Task: estimate the r²SCAN result for Al migration by the vacancy mechanism in MoN (Pnma) (on Mo's site, paired with a vacancy of Mo, axes b < c < a) (remark: a structure wasn't relaxed in its final electronic state).
Answer: Q_B(Al, TS) from Bader charge analysis 2.52 e, Al magnetic moment at the saddle point 0.01 Bohr magnetons, V_rel (saddle point) -3.4 Å³ and shortest Al–N separation in the transition-state geometry 1.97 Å

Task: estimate the r2SCAN on r2SCAN+rVV10 geometries result for an Al atom (bonded to 3 H and N, and to O of the surface) of intact adsorbed AlH3(NEtMe2) on α-cristobalite SiO₂(101) surface with 4.9 single silanol groups per nm² (coverage 0.61 per nm²).
Answer: ground-state Bader charge of Al 2.26 e, net Bader charge of the core-ionized aluminum atom, core-hole charge included 2.26 e and Bader electrons gained by the adsorbate upon core-hole creation (overestimates the charge transfer) 0.15

Task: estimate the r²SCAN result for an Al atom (bonded to 3 O at 1.74 to 1.86 Å and 3 Ru at 2.60 to 2.73 Å; 2.1 Å into the amorphous Al2O3 from the electrode's outer plane) in a stack of amorphous Al2O3 between Ru(0001) electrodes (remark: one small model of the interface; the stack has a lower, rebuilt form).
Answer: ground-state Bader charge of Al 2.30 e and electron gain Δn at the core-hole site (bands within ~1 eV of E_F) 0.04

Task: estimate the r²SCAN result for Al migration by the interstitial mechanism in TaN (P-6m2).
Answer: aluminum Bader net charge in the minimum-energy state 1.54 e, magnetic moment of Al in the lowest-energy state 0.0 Bohr magnetons, defect-induced volume change upon relaxation, lowest-energy state 15.0 Å³ and minimum Al-N distance in the ground state 1.80 Å

Task: estimate the r²SCAN result for interstitial Cu in α-Al2O3 (R-3c) (charge +1, atom: Al with 6 O at 1.85 to 2.00 Å and 1 Cu at 2.18 Å, 2.2 Å from the defect).
Answer: ground-state Bader charge of Al 2.50 e and change in Al Bader charge relative to the perfect crystal -0.02 e

Q: What does r²SCAN give for an Al atom dissolved interstitially in amorphous La₂Si₂O₇ (charge +2, mean over cells' lowest sites) (remark: a learned potential made the glass; charge or spin leaves the guest in some cells)?
A: The Bader charge of Al is 2.25 e and the total spin moment M_tot is 1 Bohr magnetons.

Task: estimate the r²SCAN result for an extra Al atom in amorphous Mo2C (relaxed from the largest voids, mean over sites) (remark: a learned potential made the glass).
Answer: Q_B(Al) at the TS of the lowest-E_a hop 1.67 e, Bader volume of Al at the saddle point of the lowest-barrier hop 6.8 Å³, local moment on the Al atom at the top of the lowest migration barrier 0.0 Bohr magnetons and nearest-neighbor distance of Al at the saddle point of the lowest-barrier hop 2.17 Å

Task: estimate the r²SCAN result for an extra Al atom in amorphous AlN (charge 0, mean over cells) (remark: a learned potential made the glass; charge or spin leaves the guest in some cells).
Answer: Bader charge on the aluminum (Al) atom at the migration transition state 2.08 e, total magnetic moment at the transition state of migration 1 Bohr magnetons, nearest-neighbor distance of Al at the transition state of migration 1.87 Å and strain energy of the amorphous host at the migration saddle point 8.83 eV

Q: What does r²SCAN give for an Al atom (bonded to 5 O at 1.91 to 1.97 Å; 4.3 Å into the amorphous Al2O3 from the electrode's outer plane) in a stack of Al₂O₃ (amorphous) contacted on both sides by TiN(001) (remark: one small model of the interface; the stack has a lower, rebuilt form)?
A: The ground-state Bader charge of Al is 2.58 e.

Task: estimate the r2SCAN on r2SCAN+rVV10 geometries result for a surface Al atom (bonded to 6 Ni and 4 Al, and to O of the adsorbate; 0.1 Å above the adsorbate-free surface's top heavy atom; one of 2 alike) beside intact adsorbed W(CO)6 on bare NiAl(110) (coverage 1.08 per nm²) (remark: at best metastable, as a reacted form is lower).
Answer: ground-state Bader charge of Al 1.83 e and net Bader charge of the core-ionized aluminum atom, core-hole charge included 0.48 e

Q: What does r²SCAN give for a C–Al defect pair (C_O–Al_Hf) in HZO (#7) (polar orthorhombic phase, Hf and Zr in alternate (001) planes, charge +3, on the O site with 2 Hf at 2.04 to 2.13 Å and 1 Zr at 2.17 Å, atom: Al with 4 O at 1.80 to 1.93 Å, 1 C at 1.96 Å, 1 Hf at 2.89 Å and 1 Zr at 2.91 Å, part of the defect)?
A: The ground-state Bader charge of Al is 2.47 e.

Q: What does r²SCAN give for cleavage through a sheet of Al on Si sites in the (111) plane of Si (Fd-3m) (1.95 Al per nm² or 1 per 4 primitive cells of the plane, neutral cell, cut between atomic planes 2.36 Å apart, with Al in the crystal before cleaving)?
A: The Bader charge on Al is 1.84 e, the minimum Al-Si distance is 2.42 Å and the length increase ΔL perpendicular to the sheet is 0.07 Å.

Task: estimate the r²SCAN result for Al at an interstitial site in tantalum hemicarbide (#164).
Answer: Bader charge on Al 0.17 e, local magnetic moment on Al 0.0 Bohr magnetons, V_rel 17.8 Å³, minimum Al-Ta distance 2.37 Å and minimum Al-C distance 2.50 Å

Q: What does r²SCAN give for vacancy-mediated Al diffusion in vanadium nitride (#187) (on V's site, paired with a vacancy of V) (remark: a structure wasn't relaxed in its final electronic state)?
A: The aluminum Bader net charge in the minimum-energy state is 2.49 e, the magnetic moment of Al in the lowest-energy state is 0.02 Bohr magnetons, the defect-induced volume change upon relaxation, lowest-energy state is -1.2 Å³, the minimum Al-N distance in the ground state is 2.02 Å and the minimum Al-V distance in the ground state is 2.62 Å.

Q: What does r2SCAN on r2SCAN+rVV10 geometries give for a surface Al atom (bonded to H and 3 N; 0.1 Å above the adsorbate-free surface's top heavy atom) beside reacted H2 (split into H (on N) and H (on Al)) on bare AlN(10-10) (coverage 1.08 per nm²) (remark: other products may be lower)?
A: The ground-state Bader charge of Al is 2.35 e and the net Bader charge of the core-ionized aluminum atom, core-hole charge included is 2.52 e.

Q: What does r²SCAN give for a vacancy–Al defect pair (V_In–Al_Ga) in IGZO (#10) (Ga and Zn ordered in rows, charge -3, on the In site with 6 O at 2.15 to 2.21 Å, atom: Al with 5 O at 1.78 to 2.13 Å, part of the defect)?
A: The ground-state Bader charge of Al is 2.50 e.